Computed values

When trigonal SeTe5Zn6 [P3m1, #156] (uniaxial [1-100] strain of +2%) is calculated with vdW-DF-cx, the hole effective mass (harmonic mean over directions) is 0.245 m_e, the strain energy per atom is 2.074 meV atom⁻¹ and the longitudinal stress in uniaxial tension (+) or compression (−) is 1.165 GPa.